1. amorphous In-Ga-Zn oxide (In:Ga:Zn = 1:3:2), H atom (of a hydroxyl; nearest O at 0.971 and 2.34 Å; its O has Zn at 2.06 Å (which has 4 O), Ga at 2.07 Å (6 O), In at 2.50 Å (4 O)) at interstitial H (charge -1; as a hydroxyl; nearest metals Ga at 2.4 Å, Zn at 2.5 Å, In at 2.6 Å, Zn at 2.8 Å and Zn at 2.8 Å): LAK on r2SCAN geometries (remark: such values missed their lab check, which had only other elements; a learned potential made the glass; metals trap two of the electrons, and in HSE06 such forms are almost never as stable as charge +1) quadrupolar coupling C_Q(²H) 0.287 MHz, EFG tensor asymmetry 0.04